Crystal; Case; Theory; Remark; Shortest H–Ir bond length between adsorbate and surface [Å]; Longest intra-adsorbate Si-H bond length [Å]; Internal Si-Si bond length of the adsorbate [Å]
Si₂H₆ adsorbed on silicon-terminated IrSi(011) (lattice axes b < a < c) with a precoverage of 5.1 F per nm²; supercell area of 1.57 nm²; rev-vdW-DF2; "an adsorbed state may be short-lived; it may split as it lands"; 1.92; 1.57; 2.37